First-principles data

CsAuH3 [I4/mmm] / r2SCAN+D4 / computed largest energy gap near the Fermi level 3.185 eV / computed energy separation between the highest filled and lowest empty states 3.185 eV
ordered Ga0.75Al0.25Sb [C222_1, orthorhombic], point defect Pb_Al, 1 in every 4 substituted / HSE06 / computed largest energy gap near the Fermi level 0.426 eV / computed energy separation between the highest filled and lowest empty states 0.000 eV
BaSrTl2I6 [R3, rhombohedral], point defect Te_I (site 1 of 2), 16.7% Te-doped / HSE06 / computed largest energy gap near the Fermi level 2.795 eV / computed energy separation between the highest filled and lowest empty states 0.000 eV
KFeMo2O8 [P-3m1, trigonal] / HSE06 / computed largest energy gap near the Fermi level 3.593 eV / computed energy separation between the highest filled and lowest empty states 3.593 eV / maximum spin magnetic moment on a single atom 4.209 Bohr magnetons